Simulation summary

At the transition-state theory on r2SCAN+rVV10 level, the reaction C5H9O2* + H2O → tBuCOOH + OH* at a full inhibitor layer of pivalic acid (bound by tBuCOOH + OH* → C5H9O2* + H2O; 3.3 per nm²) on amorphous HfO2 with 6.7 OH per nm² (1.19 nm² cell, gas at 10 Pa) (remark: this method missed its lab check on layers' densities and losses; a higher saddle may lie on the way; one patch of a glass that a learned potential made) shows a log10 of the reverse rate constant in s⁻¹ (250 °C) of 10.6 and a log10 of the reaction probability per collision (250 °C) of -6.2.

At the transition-state theory on r2SCAN+rVV10 level, the reaction SiH3(NSi2H6) → SiH2(NSi2H6)* + H* at a full inhibitor layer of butanethiol (bound by BuSH → C4H9S* + ½ H2; 5.6 per nm²), less one molecule per cell, on bare TiN(100) surface (1.78 nm² cell, gas at 10 Pa) (remark: not checked against measurements; the reference layer relaxed to a lower form; with estimated vibrations) shows a log10 of the reverse rate constant in s⁻¹ (250 °C) of 2.9 and a log10 of the reaction probability per collision (250 °C) of -18.6.

According to transition-state theory on optB88-vdW//r2SCAN+rVV10, the reaction C2H5O* → C2H5* + O* at a full inhibitor layer of ethanol (bound by EtOH → C2H5O* + ½ H2; 6.7 per nm²) on bare W(110) surface (1.48 nm² cell) (remark: r2SCAN+rVV10 missed its lab check on layers' densities and losses; a lower path may exist; the products may lie far above their lowest places; with estimated vibrations) has a log10 of the reverse rate constant in s⁻¹ (250 °C) of -5.8.

At the transition-state theory on optB88-vdW//r2SCAN+rVV10 level, the reaction HfCp(NMe2)3 → C11H22HfN3* + H* (by C-H scission, on the surface's metal atoms; HfCp(NMe2)3 = (cyclopentadienyl)tris(dimethylamido)hafnium) on (2×2)-O/Ru(0001) with 1/4 ML of O at hcp sites (1.01 nm² cell, gas at 10 Pa) (remark: r2SCAN+rVV10 missed its lab check on sticking probabilities; crowded by its periodic images; with estimated vibrations) shows a log10 of the reverse rate constant in s⁻¹ (250 °C) of 10.7 and a log10 of the reaction probability per collision (250 °C) of 0.0.